Calculated properties

r2SCAN+U gives monoclinic Ti2VO5 (C2/c) a mean Bader charge (Ti) of 2.33 e, a mean Bader charge (V) of 1.68 e and a mean Bader charge (O) of -1.27 e.
r2SCAN gives HfCoBC (P4/nmm) a magnetic moment of 0.0 μB/atom.
r2SCAN predicts that Y6RuIn2 (Pmm2) has a log moment slope with log volume of -0.63 and a hydrostatic bulk modulus of 57.2 GPa.
r2SCAN predicts that orthorhombic YPdSi2 (Pnma) has a shear modulus of 68.4 GPa, a Young's modulus of 173 GPa, a Poisson ratio of 0.26, a density of 5.91 g/cm³, a hydrostatic bulk modulus of 122 GPa and a universal anisotropy index of 0.13.
r2SCAN gives triclinic In3GaSn3 (P-1) a nearest neighbours (Ga–Sn) of 2.84 Å, a nearest neighbours (In–Ga) of 2.86 Å, a nearest neighbours (In–Sn) of 2.99 Å and a nearest neighbours (Sn–Sn) of 2.99 Å.
r2SCAN predicts that Sc3MgNi4 (R-3m) has a formation energy of -0.4 eV/atom.
r2SCAN+rVV10 predicts that monoclinic LaSnTe3 (C2/m) has an electron effective mass of 0.25 m_e.
r2SCAN+rVV10 predicts that monoclinic TlHgBrF2 (P21/m) has an electron effective mass of 0.58 m_e.
r2SCAN+rVV10 predicts that monoclinic TlBaPSe4 (P21/m) has an electron mass (at 3° from [10−1]) of 0.48 m_e, an electron mass (along b) of 0.50 m_e and an electron mass (at 14° from [101]) of 0.98 m_e.
r2SCAN+rVV10 shifted to the HSE06 gap predicts that Cs6H5Br (C2/m) has an onset of direct absorption at 1 per μm of 3.84 eV, a calculated onset above band gap of 0.02 eV, an onset of direct absorption at 10 per μm of 4.07 eV, a direct absorption at 589 nm of 0.00 per μm and an efficiency of an ideal solar cell 0.5 μm thick by direct absorption of 0.2 %.
r2SCAN gives LiCo5S8 (F-43m) an interband ε2 (0.5 eV) of 23, an interband ε2 (0.75 eV) of 6.0, an interband ε2 (1 eV) of 22, an interband ε2 (1.25 eV) of 15, an interband ε2 (1.5 eV) of 9.4 and an interband ε2 (2 eV) of 10.
r2SCAN predicts that orthorhombic V4MoFe3 (Pmmm) has a shear modulus of 88.3 GPa, a Young's modulus of 218 GPa, a Poisson ratio of 0.23, a density of 7.39 g/cm³, a hydrostatic bulk modulus of 135 GPa and a universal anisotropy index of 0.03.